First-principles data

formula; symmetry; method; result; experiment
CsLi3Zn2Se4; Imm2; DFT-r2SCAN; total magnetic moment per atom 0.0 Bohr magnetons per atom; -
Ba2SmNbO6; No. 225; r2SCANh; "density ρ 6.53 g/cm³; E_hull (compound itself excluded from the hull) 9 meV atom⁻¹"; density 6.666 g/cm³
LiPt2AlO6; C2/m; r2SCAN+rVV10; formation energy per atom -1.5 eV/atom; -
Li4MgRhO6; C2; DFT-r2SCAN; "site magnetic moment (max.) 1.25 μ_B; saturation magnetization 0.00 T; min(E_non-FM) − EFM -22 meV per magnetic atom"; -